{"formula": "silver selenide AgSe", "sg": "F-43m", "case": "neutral Ag-on-Se antisite defect (Ag(Se)), 32-atom cell, Se-rich", "xc": "PBE+D4", "ΔEf [eV]": 0.36}